Calculated properties

Task: estimate the r2SCAN result for an O atom (bonded to 1 In and 2 Ga at 1.86 to 2.11 Å) in amorphous InGaZnO4 quenched at 3 K/ps (defect-free quenched configuration #3) (remark: such values missed their lab check; a learned potential made the glass).
Answer: ¹⁷O C_Q 4.85 MHz and quadrupolar asymmetry parameter ηQ 0.29